DFT results

Task: estimate the vdW-DF-C09 result for ordered FeNi2Mg0.5Hg0.5N (I4/mmm) (remark: doubtful: it includes the strain energy of another functional's geometry).
Answer: mixing enthalpy with respect to P4/mmm FeNi2HgN and P4/mmm FeNi2MgN 5.099 meV per atom